DFT results

We ran r²SCAN on a Ge-for-Si substitution (Ge_{Si}) (site 4 of 4) in TaTiSi₄ (Amm2) (dopant: Ge, 5%) and found that its cell parameter a is 3.580 Å, its b-axis length is 3.541 Å, its c is 13.78 Å, its mean distance between the dopant and its 8 nearest neighbours is 2.622 Å and its lattice volume change on a per-atom basis is 0.732 %.